Calculated properties

crystal  symmetry  theory  calculated widest gap near the Fermi level [eV]  calculated gap between filled and empty levels [eV]
Ba1 Pd1 Te1  P63/mmc, No. 194  DFT-HSE06  0.656  0.656